r2SCAN + spin-orbit coupling predicts that KAuH2Cl8 (P-1) has a valence spin splitting of 0.00 meV, a valence spin splitting coefficient α of 0.00 eV Å, a conduction spin splitting of 0.00 meV and a conduction spin splitting coefficient α of 0.00 eV Å.
r2SCAN+rVV10 shifted to the HSE06 gap predicts that Br4Zr (P2/c) has an onset of direct absorption at 1 per μm of 3.91 eV, a theoretical onset above band gap of 0.13 eV, an onset of direct absorption at 10 per μm of 4.05 eV, a direct absorption at 589 nm of 0.00 per μm and an efficiency of an ideal solar cell 0.5 μm thick by direct absorption of 0.1 %.
r2SCAN predicts that La2OScSn (P4/mmm) has a states at the Fermi level of 0.50 per eV per atom.
r2SCAN+rVV10 gives ClO3TlU (P2_1/m) an electrons per atom (filled shells, U 5f) of 2.6, a band centre from the valence band top (filled shells, U 5f) of -2.15 eV, an electrons per atom (filled shells, O 2p) of 4.4, a band centre from the valence band top (filled shells, O 2p) of -2.76 eV, an electrons per atom (filled shells, Cl 3p) of 5.4 and a band centre from the valence band top (filled shells, Cl 3p) of -1.95 eV.
r2SCAN predicts that MgPtZn (Cmcm) has an interband ε2 (3 eV) of 7.2 and an interband ε2 (5 eV) of 5.2.
Experiment gives Ca2Cu(B(OH)4)2(OH)4 (henmilite, P-1) a refractive index of 1.585 (at 589 nm, least principal value). r2SCAN shifted to the HSE06 gap gives henmilite Ca2Cu[B(OH)4]2(OH)4 (P-1) a refractive index at long wavelengths of 1.57, an electronic permittivity of 2.47, a refractive index at 589 nm of 1.58, a birefringence at long wavelengths of 0.039, a birefringence at 589 nm of 0.043 and a Abbe number of 73.
r2SCAN gives GeHf2Zr (Cmcm) a states at the Fermi level per eV per atom of its element (Hf 5d) of 0.79, a states at the Fermi level per eV per atom of its element (Zr 4d) of 0.79, a states at the Fermi level per eV per atom of its element (Ge 4s) of 0.019 and a states at the Fermi level per eV per atom of its element (Ge 4p) of 0.13.
r2SCAN gives MgPdSn2 (P21/m) an interband ε2 (0.5 eV) of 54, an interband ε2 (0.75 eV) of 54, an interband ε2 (1 eV) of 55, an interband ε2 (1.25 eV) of 38, an interband ε2 (1.5 eV) of 29 and an interband ε2 (2 eV) of 24.
r2SCAN predicts that Be5Sc (P6/mmm) has a bulk modulus of 111 GPa.
r2SCAN predicts that PdTh (Pnma) has a states at the Fermi level per eV per atom of its element (Th 6d) of 1.01, a states at the Fermi level per eV per atom of its element (Th 5f) of 0.25 and a states at the Fermi level per eV per atom of its element (Pd 4d) of 0.15.
r2SCAN predicts that Al3Ge2La3Rh (P-62m) has a mean interband ε2 from 800 to 2500 nm of 18.
r2SCAN+U predicts that MoNaO8S2 (P-3) has a volume of 12.8 Å³ per atom.